- Mg2Y3In (110) surface (P4/mmm), d_slab = 5.3 Å: PBEsol specific surface energy 1.1 J m⁻²
- CdHg2S3 (I-4m2), (100) surface, 6.2 Å film: r2SCAN specific surface energy 0.4 J m⁻²
- CaPd2InGa (100) surface (P4/nmm), d_slab = 8.7 Å: r2SCAN specific surface energy 1.0 J m⁻²
- Zr4CoPd (101) surface (P4/mcc), d_slab = 8.2 Å: HSE06 (remark: doubtful: it includes the strain energy of another functional's geometry) specific surface energy 1.8 J m⁻²
- Pd2Au2Ag3 (110) surface (C2/m), d_slab = 11.0 Å: r2SCAN specific surface energy 1.4 J m⁻²
- layered LiRhO2 (R-3m), (11-20) surface, 9.1 Å film: MACE-MPA-0 (machine-learned potential) specific surface energy 1.5 J m⁻²
- CaYS2 (11-20) surface (P6_3/mmc), d_slab = 3.9 Å: HSE06 (remark: doubtful: it includes the strain energy of another functional's geometry) specific surface energy 0.9 J m⁻²
- Al2NP (110) surface (Pmc2_1), d_slab = 9.0 Å: PBEsol specific surface energy 0.9 J m⁻²
- Ta5Ni8 (10-11) surface (R-3m), d_slab = 12.2 Å: PBEsol specific surface energy 2.8 J m⁻²
- InAl3P2As2 (11-20) surface (R3m), d_slab = 6.0 Å: r2SCAN specific surface energy 0.9 J m⁻²
- In2Ga3P2Sb3 (010) surface (Cm), d_slab = 8.5 Å: r2SCAN+D3(BJ)-ATM specific surface energy 0.6 J m⁻²
- MgRhNiIn (F-43m), (110) surface, 8.8 Å film: r2SCAN specific surface energy 1.4 J m⁻²